Simulation summary

MnIrTe (#216) was studied in LDA+SOC, where its magnetic moment equals 1.32 μB/atom. Within r²SCAN, Zn5NiV4O16 (#12) is found to have a magnetic moment of 0.08 μB/atom.